Calculated properties

| crystal | space group | case | method | net spin moment [μB per atom] |
|---|---|---|---|---|
| NiFe2W | #139 | - | AM05 | 0.66 |
| FeInAl2 | I4/mmm | - | WC | 0.00 |
| NaOsF6 | R-3 | - | AM05 | 0.38 |
| V3Ta2TiN6 | #156 | on the lattice of TiTa2Nb3N6 | WC | 0.06 |